We ran DFT (PBE) on ordered Sn0.25Si0.75 in R3m and found that its unit cell dimension a is 4.070 Å, its c is 20.05 Å, its density ρ is 3.514 g/cm3, its mean distance to the closest neighbouring atom is 2.430 Å and its avg. distance from Si to its 4 NNs is 2.477 Å.
We ran DFT (PBE) on CoIr in P6_3/mmc (remark: not the ground state) and found that its unit cell dimension a is 2.668 Å, its c is 8.390 Å, its density ρ is 16.13 g/cm3, its mean distance to the closest neighbouring atom is 2.602 Å and its shortest interatomic distance d_min is 2.602 Å.